Simulation summary

Q: What does HSE06 (partly with r2SCAN force constants) + T-matrix and Boltzmann transport give for substitutional Sc on the Si site (Sc_Si) in beta-SiC (charge -1, no free-carrier scattering, 1e20 defects/cm³, 300 K, relaxation-time approximation) (remark: the same calculation in r2SCAN missed its lab check on dopants that give free carriers; the defect's scattering is probably a little low; may not be converged in the phonon mesh; from a small supercell, whose images affect the defect strongly)?
A: The phonon frequency (below which 50% of the heat is carried) is 2.8 THz and the phonon mean free path (below which 50% of the heat is carried) is 1100 nm.

Task: estimate the detailed balance with unit sticking on rev-vdW-DF2 result for adsorbed Mo(CH₂CHCHCH₂)₃ on Mo(110) (remark: this method missed its lab check on binding energies; some starts fell apart, so it may be short-lived).
Answer: log10 of the desorption rate constant in s⁻¹ (200 °C) -51.2, log10 of the desorption rate constant in s⁻¹ (300 °C) -39.0 and log10 of the desorption rate constant in s⁻¹ (400 °C) -30.5

Q: What does transition-state theory on ωB97M-V//r2SCAN+rVV10 give for the reaction O-H* + Ru(tmm)(CO)3 → O-Ru(CO)3(tmm·H)* (Ru(tmm)(CO)3 = tricarbonyl(trimethylenemethane)ruthenium) at a full inhibitor layer of CF3COOH (bound by CF3COOH + OH* → C2O2F3* + H2O; 3.4 per nm²) on amorphous SiO₂ surface with an OH density of 4.1 nm⁻² (1.45 nm² cell, gas at 10 Pa) (remark: not checked against measurements; a higher saddle may lie on the way; from a constrained structure, not a true saddle; one patch of a glass that a learned potential made; the slab has a lower form; with estimated vibrations)?
A: The log10 of the rate constant of the reaction from the adsorbed state in s⁻¹ (250 °C) is -3.6.

Q: What does r2SCAN-D4/SMD//B3LYP-D4 with no outer waters give for the binding of neutral C₂H₆O₂ to [WO₂(OH)₂(H₂O)₂] in water yielding [WO₂(C₂H₅O₂)(OH)(H₂O)] and 2 H₂O (ligand, in any protonation state: ethylene glycol) (remark: not checked against measurements, and ωB97M-V/SMD's mean absolute error on binding constants is 8.1 log units)?
A: The log10 of the equilibrium constant at 25 °C is 3.0.

Task: estimate the ωB97M-V/C-PCM//B3LYP-D4 result for the hydrolytic scission of the Si–N linkage of Si(NHSiH₃)₂F-NHSiH₃, a molecular model of silicon nitride, facilitated by F⁻ in aqueous medium (3 further explicit waters, etchant at 1 mol/L, associative path) (remark: this method missed its lab check; ωB97M-V's Si-N barriers are far below those from measured etch rates).
Answer: Gibbs energy barrier at 25 °C (largest rise from the reactants or any minimum reached first) 62.7 kJ/mol and log10 of the Eyring rate per bond in s⁻¹ (25 °C, 1 mol/L of etchant) 1.8

Task: estimate the PBEsol result for Mn hopping between interstitial positions in w-AlN (path: the lowest for long-range travel within one plane, charge +2) (remark: not checked against measurements).
Answer: migration barrier 1.18 eV and migration volume (positive if pressure raises the barrier) 2.5 Å³

Task: estimate the r2SCAN result for nitrogen substituting for oxygen in amorphous indium gallium zinc oxide (In:Ga:Zn = 2:1:3) (charge -1, as a nitride ion, with N bonded to Ga at 1.89 Å, Zn at 1.94 Å, Ga at 1.97 Å, In at 2.25 Å) (remark: a learned potential made the glass).
Answer: highest harmonic wavenumber of the defect's atoms, with the host held 620 cm-1 and Bader charge of that N -1.60 e

Task: estimate the ωB97X-D3(BJ) result for gaseous MoCl4(PMe3) (name: tetrachloro(trimethylphosphine)molybdenum).
Answer: largest Cl-Mo-P angle 180 degrees

Q: What does PBEsol + Boltzmann transport with a constant mean free path give for BaPt₂Ga₂ [P2₁/c, no. 14] (r2SCAN structure, axes b < c < a) (remark: the same calculation in r2SCAN missed its lab check; so anisotropic that a polycrystal's value can lie far from the mean)?
A: The apparent carrier density from the size of the mean Hall coefficient at 295 K is 1.34 ×10²² cm⁻³ and the Hall mobility at 295 K per nm of mean free path is 1.58 cm²/(V s).

Task: estimate the r2SCAN+rVV10 result for a substrate-free Hf₀.₅Zr₀.₅O₂ film 6 cation layers thick, cut parallel to the (001) plane of the tetragonal P42/nmc crystal (indexed on a 3.6 × 3.6 × 5.2 Å cell, Hf and Zr in alternate planes, at -1.5% biaxial strain, bare) (remark: not checked against measurements).
Answer: mean cation Bader charge in cation layer 1 (counted from the surface, mean of both faces) 2.59 e, mean cation Bader charge in cation layer 2 (counted from the surface, mean of both faces) 2.66 e and mean cation Bader charge in cation layer 3 (counted from the surface, mean of both faces) 2.66 e

Task: estimate the ωB97M-V//ωB97X-D3(BJ) result for the gas-phase dissociative ionization e⁻ + AlCl2(SH) → AlCl(SH) + Cl⁺ + 2 e⁻ (remark: not checked against measurements).
Answer: thermochemical threshold energy at 0 K 18.03 eV

Task: estimate the scalar-relativistic Hartree-Fock result for an isolated Na⁰–Br⁰ atom pair (lowest electronic state found, classical scattering by the repulsive part of the potential, by centre-of-mass energy) (remark: not checked against measurements).
Answer: momentum-transfer cross section (at 100 eV) 3.14 Å², momentum-transfer cross section (at 300 eV) 1.79 Å², momentum-transfer cross section (at 1000 eV) 0.884 Å² and momentum-transfer cross section (at 3000 eV) 0.399 Å²

Q: What does transition-state theory on r2SCAN+rVV10 give for the reaction Hf(NMe2)4 → HfC8H24N4(H)* (in which the surface's O-H bond parts, with what it took from the surface in brackets; Hf(NMe2)4 = tetrakis(dimethylamido)hafnium) at a full inhibitor layer of hexafluoroacetylacetone (enol) (bound by Hhfac + OH* → C5HO2F6* + H2O; 2.5 per nm²), less one molecule per cell, on amorphous HfO₂ surface with an OH density of 6.7 nm⁻² (1.19 nm² cell, gas at 10 Pa) (remark: not checked against measurements; one patch of a glass that a learned potential made; the reference layer relaxed to a lower form; with estimated vibrations)?
A: The log10 of the prefactor of the reaction from the adsorbed state in s⁻¹ (250 °C) is 9.9.

Task: estimate the ωB97M-V//r2SCAN+rVV10 result for the reaction Co* + NH3(g) → Co(NH3)* at a top Co atom (originally bonded to 5 Cl) on (101̄4) facet of CoCl₂ (1.49 nm² cell) (remark: not checked against measurements).
Answer: reaction energy of the ligand's uptake -1.14 eV

Task: estimate the HSE06 result for Mn on Ga's site in wurtzite GaN [P63mc] (charge 0, spin 2, about C3v symmetry, nucleus: Mn with 4 N at 1.91 to 2.01 Å, part of the defect and with the most spin) (remark: transition-metal guests' couplings missed their lab check; the orbital term is left out, and may be large).
Answer: principal ⁵⁵Mn hyperfine value (smallest in size) -69.1 MHz, principal ⁵⁵Mn hyperfine value (middle in size) -69.1 MHz, principal ⁵⁵Mn hyperfine value (largest in size) -162 MHz and core-polarization part of the isotropic ⁵⁵Mn hyperfine coupling -235 MHz

Task: estimate the r2SCAN result for an O atom (neighbours Ga at 1.83 Å (which has 4 O), Zn at 1.88 Å (3 O), Zn at 2.02 Å (4 O); 2.81 Å from the defect) at an O vacancy (charge +1; the missing O was bonded to 2 Ga and 1 Zn; nearest metals Zn at 1.5 Å, Ga at 1.8 Å, Ga at 3.0 Å, Ga at 3.1 Å and Ga at 3.3 Å) in amorphous Ga-Zn oxide (Ga:Zn = 1:1) (remark: not checked against measurements; a learned potential made the glass; this form is never the stable one in HSE06).
Answer: isotropic ¹⁷O hyperfine coupling -87.0 MHz, principal ¹⁷O hyperfine value (smallest in size) -69.0 MHz, principal ¹⁷O hyperfine value (middle in size) -69.0 MHz and principal ¹⁷O hyperfine value (largest in size) -124 MHz